Computed values

r²SCAN predicts that the (10-10) face of hexagonal Ti₂AlO in P6₃/mmc, #194 has an adsorption energy of F by r2SCAN of -2.115 eV.

the study of adsorption in the RPA (on RPBE's orbitals and structures) predicts that the (011) surface of Ca6Pd5 in Immm has an energy of CO on one atom less that at its best other site, in the RPA of 0.07 eV and an energy of H on one atom less that at its best other site, in the RPA of -0.19 eV.

r²SCAN+rVV10 gives hexagonal PmI₃ in P6₃/mmc, #194 a density of 4.41 g/cm³ and an energy above competing phases of 109 meV/atom.

r²SCAN predicts that trigonal Lu₂CH₂ in P-3m1, #164 has a volume of 12.5 Å³/atom.

r²SCAN gives orthorhombic BiCu₆Se₆ in Pnma, #62 a bulk modulus of 61 GPa.

r²SCAN gives orthorhombic ZrIrSi in Pnma, #62 a bulk modulus of 215 GPa.

r²SCAN gives monoclinic MgZr₅N₆ in C2/m, #12 a bulk modulus of 245 GPa.

r²SCAN gives monoclinic CoGeO₃ a computed band gap of 1.03 eV.

r²SCAN gives the (010) face of orthorhombic ZrPdAl₂ in Cmcm, #63 a surface energy of 1.61 J/m2.

r²SCAN predicts that the (001) face of tetragonal CuAg in P4/nmm, #129 has an adsorption energy of whole H2O in r2SCAN of -0.26 eV.

r²SCAN gives monoclinic PbS₃ in P2₁/m, #11 a density of 4.61 g/cm³, an energy above competing phases of 84 meV/atom and a cohesive energy of 3.17 eV/atom.

r²SCAN+rVV10 predicts that the (001) face of monoclinic Lu₂MgTe₄ in P2/m, #10 has an ionization energy of 4.43 eV.

r²SCAN+rVV10 predicts that orthorhombic Y₃GaO₆ in Cmc2₁, #36 has a shear modulus of 69 GPa and a Young's modulus of 181 GPa.

r²SCAN predicts that CuGeO3 in P21/c has a flatness of the equilibrium shape of 1.766, a share of the equilibrium shape on its main form of face of 27 %, a mean surface energy of the equilibrium shape of 0.80 J/m² and a formation energy of a 5 nm particle of -1.245 eV per atom.

r²SCAN gives tetragonal LaMgGa₃ in I-4m2, #119 a bulk modulus of 67 GPa.

r²SCAN+rVV10 predicts that tetragonal SrZnBi₂ in I4/mmm, #139 has a volume of 29.3 Å³/atom.

r²SCAN predicts that SrTa44B90 in C2/m has a computed band gap of 0.00 eV.

r²SCAN gives tetragonal Sc₅ZrCu₄ in P4/mmm, #123 a shear modulus of 44 GPa and a Young's modulus of 112 GPa.

r²SCAN gives rhombohedral AgGa₃₁Sb₈As₂₄ in R3m, #160 a formation energy of -0.34 eV/atom.

r²SCAN gives DyBCO (Ba₂DyCu₃O₇) (remark: 4f moments left out) a largest atomic moment of 0.40 μB, a magnetisation of 0.00 T, a size of the spin polarisation at Fermi level of 0.00 % and a lead of parallel spins over the best other order of -26 meV per magnetic atom. As measured, it has an ordered moment of 7.2 μB (powder, for Dy, neutron diffraction).

r²SCAN predicts that orthorhombic La₂Cu₂Ga in Immm, #71 has a density of 7.18 g/cm³, an energy above competing phases of 48 meV/atom, a cohesive energy of 4.04 eV/atom and a states at Fermi level of 0.95 per eV per atom.

PBEsol gives the (30-1) face of monoclinic Ni₅B₂ in C2/c, #15 (no spin) a work function of 5.05 eV.

r²SCAN gives the (001) face of orthorhombic La₃Ni₄P₄ in Immm, #71 (no spin) a surface energy of 1.18 J/m2.

r²SCAN gives cubic Co₂₁Ge₂B₆ in Fm-3m, #225 a bulk modulus of 232 GPa.

r²SCAN+rVV10 predicts that B1 LuTe has a shear modulus of 24 GPa and a Young's modulus of 66 GPa.

r²SCANh gives orthorhombic La₃GaO₆ in Cmc2₁, #36 a computed band gap of 5.31 eV.

r²SCAN predicts that monoclinic Cu₃O₂F₂ in P2₁/c, #14 has a largest atomic moment of 0.66 μB, a magnetisation of 0.00 T and a lead of parallel spins over the best other order of -12 meV per magnetic atom.

r²SCAN gives tetragonal MgGa₂SnN₄ in I-42m, #121 a net magnetic moment of 0.00 μB/atom.

r²SCAN predicts that the (211) face of antiperovskite Ni₃ZnN (no spin) has a surface energy of 1.89 J/m2.

r²SCAN predicts that fluorine dissolved at low concentration in orthorhombic ZrTi₃N₄ in Cmmm, #65 has a heat of solution of F on N's site of -3.56 eV, a heat of solution of F on N's site at saturation of 1.25 eV and a change of volume by one atom of F on N's site of 4.8 Å³.

r²SCAN predicts that HfSiSe in P4/nmm has a surface energy of the lowest termination of the easiest face of 0.08 J/m² and a work function of the lowest termination of the easiest face of 4.75 eV.

HSE06 predicts that orthorhombic BiTiO₃Cl in Pnma, #62 has a computed band gap of 4.10 eV.